DFT results

diamond-cubic Ge (Fd-3m) was studied in HSE06 with spin-orbit coupling where it matters, where its electron effective mass equals 0.12 m_e. Measurements on Ge (Fd-3m) find an electron mass of 0.082 m_e (light electrons (smaller of two masses)). Within HSE06 with spin-orbit coupling where it matters, GaBiGe7O18 (#113) is found to have an electron effective mass of 0.54 m_e. In4GaN5 (P21) was studied in HSE06 with spin-orbit coupling where it matters, over all directions, where its electron effective mass equals 0.10 m_e. Within HSE06 with spin-orbit coupling where it matters, over all directions, Cd9O2S7 (P21) is found to have an electron effective mass of 0.18 m_e. Hg7CdGa16O32 (P-43m) (carriers: electrons) was studied in HSE06 with spin-orbit coupling where it matters, over all directions, where its electron effective mass equals 0.22 m_e.